Computed values

hydroxylated α-cristobalite SiO2(101) (single silanols, 4.9 OH/nm²), band of the Si-O stretch of OH bonded to Hf and Si (one mode per cell) at the reacting site after the step O-Hf(C5H5)(OH)2* + H2O → O-Hf(OH)3* + CpH (earlier: HfCp(NMe2)3 binds at O-H and loses NMe2 as HNMe2, then H2O replaces the grafted group's NMe2 with OH, releasing HNMe2 (twice)), A_cell = 1.6 nm²
functional: rev-vdW-DF2
remark: not checked against measurements; the product may have lower forms
out-of-plane IR intensity per cell: 12 km/mol

pristine Ru(0001) slab, band of the skeletal bend at Si bonded to three F and two Ru (mixed with the symmetric Ru-Si stretch of Si bonded to three F and two Ru; the higher in wavenumber of 2 such; one mode per cell) at the reacting site before the step F* + SiF3* → SiF4 (earlier: SiF4 dissociates at its bond to F), A_cell = 1.0 nm²
functional: PBEsol
remark: not checked against measurements
out-of-plane IR intensity per cell: 33 km/mol

silicon (001) (clean, 2x1 reconstruction), band of the scissor of AsH2 bonded to Si (one mode per cell) at the reacting site after the step AsH3(g) → AsH2* + H* (at the two atoms of one dimer (bare Si and bare Sn)), A_cell = 2.4 nm²
functional: r2SCAN+rVV10
remark: not checked against measurements; the product may have lower forms
out-of-plane IR intensity per cell: 0.3 km/mol

TiN(111), with a full layer of O in the places of the next N, and H on one O in three, band of the Mo-O stretch of O bonded to Mo and three Ti (mixed with the symmetric Ti-O stretch of O bonded to Mo and three Ti; one mode per cell) at the reacting site after the step O-H* + MoO2Cl2 → O-MoO2Cl* + HCl, 0.9 nm² cell
functional: PBEsol
remark: not checked against measurements; an idealized termination; the product may have lower forms
out-of-plane IR intensity per cell: 0.3 km/mol

amorphous InGaZnO4 surface carrying 6.9 × 10¹⁴ OH/cm², band of the Si-O stretch of O bonded to Ga and Si (mixed with the Ga-O stretch of O bonded to Ga and Si; one mode per cell) at the reacting site before the step O-SiH2(NHtBu)* + H2O → O-SiH2(OH)* + tBuNH2 (earlier: SiH2(NHtBu)2 binds at O-H and loses NHtBu as tBuNH2), A_cell = 1.2 nm²
functional: PBEsol
remark: not checked against measurements; one small patch, and a learned potential made the glass; rough, from few k-points
total in-plane IR intensity per cell (both components added): 490 km/mol

pristine Co(0001) slab, band of the N-H stretch of NH bonded to C and two Co (one mode per cell) at the reacting site after the step aniline → NHPh* + H* (aniline dissociates at a bond to H), A_cell = 0.8 nm²
functional: PBEsol
remark: not checked against measurements; the product may have lower forms
out-of-plane IR intensity per cell: 1.4 km/mol

(0001) face of beta-Si3N4 carrying 6.0 NH2 sites and 6.0 NH sites per nm², band of the scissor of NH2 bonded to Si (3 modes per cell) at the reacting site before the step N-H* + Mo(NtBu)2(NMe2)2 → N-Mo(NtBu)2(NMe2)* + HNMe2, A_cell = 1.5 nm²
functional: r2SCAN+rVV10
remark: not checked against measurements
out-of-plane IR intensity per cell: 94 km/mol

hydroxylated m-HfO2(001) (7.6 μ-OH per nm²), band of the antisymmetric Hf-O stretch of O bonded to two Hf and Mo (mixed with the skeletal bend at Mo bonded to Cl and five O; skeletal bend at Hf bonded to seven O; one mode per cell) at the reacting site after the step O-H* + MoO2Cl2 → O-MoO2Cl* + HCl, A_cell = 1.1 nm²
functional: r2SCAN+rVV10
remark: not checked against measurements; the product may have lower forms; less sure, as it couples to atoms that were held
out-of-plane IR intensity per cell: 52 km/mol